First-principles data

ωB97M-V//r2SCAN+rVV10 run on hydroxylated hexagonal La2O3(0001) at a coverage of 10.0 OH per nm², reaction O-H* + O-Zr(NMe2)3* → (O)2Zr(NMe2)2* + HNMe2 (later ligand exchange; following O-H* + Zr(NMe2)4 → O-Zr(NMe2)3* + HNMe2; the grafted Zr is bonded to one O and two OH of the surface), lateral cell area of 1.20 nm² (remark: not checked against measurements) finished: reaction energy (to the separated products) = 0.31 eV, reaction energy (to the adsorbed products, before desorption) = -0.48 eV, desorption energy of the gaseous product = 0.78 eV
r2SCAN+rVV10//rev-vdW-DF2 run on reaction Ni(CH3CH(CH3)NC(CH3)NC(CH3)CH3)(iPr-amd)* → Ni(iPr-amd)* + CH3CH(CH3)NC(CH3)NC(CH3)CH3* on Al-terminated Ni2Al3(10-11), iPr-amd: N,N'-diisopropylacetamidinate (remark: this method puts whole depositions too far uphill) finished: reaction energy (each species adsorbed separately) = -1.32 eV
r2SCAN+rVV10//rev-vdW-DF2 run on N2H4* dissociation to NH2NH* + H* on NH/Ir(211) with 9.1 NH species/nm², lateral cell area: 1.09 nm² (remark: not checked against measurements; the layer rearranges into a higher form than its reference, and a lower one may exist) finished: reaction energy (each species adsorbed separately) = 0.31 eV
HSE06-D3(BJ)//r2SCAN+rVV10 with a ωB97M-V cluster correction run on a-SiO2 slab with a surface OH concentration of 4.1 per nm², reaction O-H* + MgCp2 → O-Mg(C5H5)* + CpH (first ligand exchange), lateral cell size 1.45 nm² (remark: not checked against measurements; one patch of a glass that a learned potential made; the reference surface relaxed to a lower form) finished: reaction energy (from the separated reactants to the separated products) = -0.96 eV, reaction energy (from the separated reactants to the adsorbed products, before desorption) = -1.66 eV, desorption energy of the gaseous product = 0.70 eV
r2SCAN on r2SCAN+rVV10 geometries run on a-SiOC (9 at.% C, H-free, Si42C10O64 supercell), reaction Si-C + H2S → Si-SH + H-C of one molecule with one Si-C bond, r(Si–C) = 1.97 Å, one bond chosen for a low product energy, attacked SiO_3C_1, leaving CSi_4, angles to the bond 100°, 110°, 111° (remark: the same calculation in r2SCAN+rVV10 missed its lab check on reaction energies; the glass is a bond-switching model) finished: reaction energy (from the free gas and the empty glass, negative if favourable) = -1.79 eV
RPBE//rev-vdW-DF2 run on CH2C(O)CHCC* → CHC(O)CHCC* + H* on Rh(100) (remark: not checked against measurements) finished: reaction energy (each species adsorbed separately) = 0.44 eV
r2SCAN+rVV10//rev-vdW-DF2 run on the reaction CH3C(CH2)NCH2* → CH3C(CH2)NCH* + H* on Ni/Si-terminated NiSi(010) (axes b < a < c) (remark: not checked against measurements) finished: reaction energy (each species adsorbed separately) = 0.51 eV
RPBE//rev-vdW-DF2 run on scission of Si3H8* into SiH3SiH2* and SiH3* on Si-terminated MoSi2 (112) in its tetragonal form, precovered with 6.5 Br atoms per nm², lateral cell area: 1.24 nm² (remark: not checked against measurements; the surface itself rearranges; the layer rearranges into a higher form than its reference, and a lower one may exist; the layer has a lower arrangement that the search missed) finished: reaction energy (each species adsorbed separately) = 1.37 eV
rev-vdW-DF2//r2SCAN+rVV10 run on (0001) surface of rhenium carrying 8.6 F per nm² on the terrace, etch step *ReF4 + *F → ReF5(g) (the Re is an adatom, and takes F from the terrace), A = 1.05 nm² per surface cell (remark: not checked against measurements; the reference surface relaxed to a lower form; the surface rearranged as it relaxed) finished: reaction energy (to the adsorbed products, before desorption) = 0.08 eV
rev-vdW-DF2 run on the reaction (Cp)* → cyclo[CCHCHCHCH]* + H* on Al-terminated D023-ZrAl3(110) (remark: not checked against measurements) finished: reaction energy (each species adsorbed separately) = 0.28 eV
RPBE//r2SCAN+rVV10 run on dimerized Si0.5Ge0.5(100)-(2×1) with all dimer atoms singly capped by fluorine, etch step (*Si)GeF3 + HF(g) → *SiH + GeF4(g) (HF breaking the last Ge-Si back bond; once the site has reacted with 2 F2), at the Ge that starts bonded to F at 1.70, F at 1.76, F at 1.76, F at 2.27 and Si at 2.37 Å, whose 2.37 Å bond breaks, 1.22 nm² cell (remark: not checked against measurements; may include the relief of strain in an etched pit; one random arrangement of the alloy; other bonds change too) finished: reaction energy (from the separated reactants to the separated products) = -0.70 eV, reaction energy (from the separated reactants to the adsorbed products, before desorption) = -0.43 eV, desorption energy of the gaseous product = -0.26 eV
rev-vdW-DF2 run on BH3* + F* → BH2* + HF* on Pt(111) (remark: not checked against measurements) finished: reaction energy (each species adsorbed separately) = -0.64 eV